PBEsol on HSE06 geometries run on alpha-Al2O3 [R-3c], Mg on Al's site next to Zn on Al's site, charge -1, spin 1/2, about C1 symmetry, nucleus: O with 2 Al at 1.86 to 1.97 Å, 1 Mg at 1.98 Å and 1 Zn at 2.08 Å, with the most spin (remark: HSE06, which gave the structure, may spread the hole too far) finished: Fermi contact hyperfine coupling a_iso of ¹⁷O = -21.8 MHz, electron–nuclear dipolar coupling constant T for ¹⁷O (A∥ = A_iso + 2T) = -57.2 MHz, C_Q(¹⁷O) = -7.04 MHz, spin density integrated over the atom's Voronoi cell = 0.360 electrons
DD-PBE0 on HSE06 geometries run on monoclinic HfO2, Ca-on-Hf substitution, charge -1, spin 1/2, about C1 symmetry, nucleus: O with 3 Hf at 2.04 to 2.19 Å, 2.74 Å from the atom with the most spin (remark: this charge is never the stable one) finished: Fermi contact hyperfine coupling a_iso of ¹⁷O = -8.94 MHz, electron–nuclear dipolar coupling constant T for ¹⁷O (A∥ = A_iso + 2T) = -8.16 MHz, spin density integrated over the atom's Voronoi cell = 0.046 electrons
r2SCAN on HSE06 geometries run on monoclinic ZrO2, Ge-on-Zr substitution next to a Ge-on-Zr substitution, charge -1, spin 1/2, about C1 symmetry, nucleus: O with 1 Ge at 1.84 Å and 2 Zr at 2.07 to 2.15 Å, 1.84 Å from the atom with the most spin (remark: this charge is never the stable one; in a test radical the isotropic part was over 25% off the all-electron value) finished: Fermi contact hyperfine coupling a_iso of ¹⁷O = -50.9 MHz, electron–nuclear dipolar coupling constant T for ¹⁷O (A∥ = A_iso + 2T) = -13.9 MHz
PBEsol on HSE06 geometries run on ZrHfO4 [Pc, No. 7], C-on-O substitution next to a F-on-O substitution, polar orthorhombic phase, Hf and Zr in alternate (001) planes, charge -2, spin 1/2, on the O site with 1 Hf and 2 Zr at a mean 2.11 Å and the O site with 2 Hf and 2 Zr at a mean 2.19 Å, about C1 symmetry, nucleus: O with 2 Hf at 2.13 to 2.18 Å and 2 Zr at 2.14 to 2.18 Å, 2.18 Å from the atom with the most spin finished: Fermi contact hyperfine coupling a_iso of ¹⁷O = -0.01 MHz, electron–nuclear dipolar coupling constant T for ¹⁷O (A∥ = A_iso + 2T) = -5.82 MHz, C_Q(¹⁷O) = -0.83 MHz, spin density integrated over the atom's Voronoi cell = 0.075 electrons